Computed values

We ran r2SCAN+rVV10 on r2SCAN geometries on mode I cleavage on (0001) in Si in P6_3/mmc (hexagonal diamond, interplanar spacing at the cut 2.37 Å) (remark: not checked against measurements) and found that its unrelaxed work of separation (both surfaces combined) is 3.53 J m-2 and its rigid-block cohesive strength estimated at the separation of maximum traction in r2SCAN is 23.4 GPa. When mode I cleavage on (110) in SrTiO3 in Pm-3m (cubic perovskite, one atomic plane's atoms partitioned between the two cleaved sides, outermost O on each side) is calculated with PBEsol on rescaled r2SCAN geometries (remark: not checked against measurements; in r2SCAN the structure is unstable, or nearly so, even before it's strained; this cut was chosen for its relaxed work, and a flat one may break fewer bonds), the unrelaxed work of separation (both surfaces combined) is 4.47 J m-2 and the rigid-block cohesive strength estimated at the separation of maximum traction in r2SCAN is 30.6 GPa. When cleavage on the (111) plane of AlSb in F-43m (cut between atomic planes 2.67 Å apart, with Al outermost on one side and Sb on the other) is calculated with r2SCAN (remark: not checked against measurements; may depend on the slab's thickness), the unrelaxed work of separation (both surfaces combined) is 2.22 J m-2 and the unrelaxed work of separation per bond broken is 2.28 eV.